Computed values

AlH6KMn (space group P-6m2, no. 187) | r²SCAN | nearest-neighbour Mn–H distance 1.61 angstrom | nearest-neighbour Al–H distance 1.79 angstrom | nearest-neighbour K–H distance 2.74 angstrom